Calculated properties

With PET-OMat-S (machine-learned potential), we obtain for Pd-site Cu (Cu(Pd)) in pyrite-type PdSe₂ (1 in 8) a ΔE_sub of 0.53 eV.
Calculations on Si substituting for Ge in α-cristobalite GeO2 [P41212] (1 in 8) with SevenNet-l3i5 (machine-learned potential) yield a ΔE_sub of -3.44 eV.
With r²SCAN+rVV10, we obtain for Si-site As (As(Si)) in tetragonal Ge₅Si [#119] (1 in 5) (remark: doubtful: it includes the strain energy of another functional's geometry) a ΔE_sub of 0.72 eV.
Calculations on Cl substituting for S (next to 2 Nb and 1 Ti) in TiNbS4 [Cmmm] (1 in 16) with PET-OMat-S (machine-learned potential) yield a ΔE_sub of -1.17 eV.
With PET-OMat-S+D3(BJ) (machine-learned potential), we obtain for S-site Sb (Sb(S)) (site 3 of 3) in trigonal HfSSe [#156] (1 in 12) a ΔE_sub of 3.32 eV.
Calculations on Si-site P (P(Si)) (site 3 of 3) in orthorhombic Si₃C [#44] (1 in 24) with LDA (remark: doubtful: it includes the strain energy of another functional's geometry) yield a ΔE_sub of 0.94 eV.
With PET-MAD-S 1.6 (machine-learned potential), we obtain for Sn substituting for P in Al3PSb2 [Cm] (1 in 5) a ΔE_sub of 2.17 eV.
Calculations on Bi substituting for Ge in GeSi7 [Pm] (1 in 4) with LDA (remark: doubtful: it includes the strain energy of another functional's geometry) yield a ΔE_sub of 1.55 eV.
With PBE+D3, we obtain for S-site Sb (Sb(S)) (site 3 of 5) in trigonal Zn₆S₅Se [#156] (1 in 20) (remark: doubtful: it includes the strain energy of another functional's geometry) a ΔE_sub of 3.40 eV.
Calculations on O-site N (N(O)) in tetragonal Ag₂O [#134] (under -1.6% of biaxial strain in the (001) plane, 1 in 8) with PBE yield a ΔE_sub of 2.96 eV.
Calculations on O-site N (N(O)) (next to 2 Ru and 1 W) in tetragonal WRuO₄ [#113] (1 in 16) with LDA (remark: doubtful: it includes the strain energy of another functional's geometry) yield a ΔE_sub of 1.70 eV.
With MACE-MPA-0 (machine-learned potential), we obtain for Ga-site In (In(Ga)) (site 1 of 2) in trigonal ordered Ga₀.₅Al₀.₅N [#156] (1 in 8) a ΔE_sub of 1.67 eV.